Calculated properties

crystal  symmetry  theory  result
WFe4NiAl4  #129  r2SCAN  energy above the convex hull of competing phases 47 meV/atom; density of states at the Fermi energy 0.23 per eV per atom
Cs2Ag2La2BrCl9  C2  r2SCAN+rVV10  energy above the convex hull of competing phases 42 meV/atom
NaClF2  C2/m  r2SCAN  energy above the convex hull of competing phases 3 meV/atom
Cu2SnBr6  C2/m  r2SCAN+rVV10  energy above the convex hull of competing phases 36 meV/atom
SbOCl7  Cm  r2SCAN+D4  energy above the convex hull of competing phases 127 meV/atom
NaZnN  #67  r2SCAN  energy above the convex hull of competing phases 38 meV/atom
calcium chloride iodide  #164  r2SCAN+rVV10  energy above the convex hull of competing phases 37 meV/atom
NaMnO2  I41/amd  r2SCAN+U  energy above the convex hull of competing phases 34 meV/atom